Ru (0001), bare, full inhibitor layer of trimethylamine (bound by NMe3 → C3H8N* + ½ H2), 1.57 nm² cell, 3.2 molecules per nm²
functional: RPBE//r2SCAN+rVV10
remark: r2SCAN+rVV10 missed its lab check on layers' densities and losses
mean energy of reaction per molecule: 0.69 eV
reaction energy for refilling the vacancy left by the most weakly bound molecule: 1.29 eV